Calculated properties

compound; space group; functional; bulk modulus [GPa]
monoclinic As2Mn11O16; C2/m; r2SCAN+U; 132
triclinic Mo3O36Sc17Tc; P1; r²SCAN; 183